At the r²SCAN level, Na3NbO4 (P2/c) shows a barrier height E_hop for site-to-site electron hopping of 0.04 eV.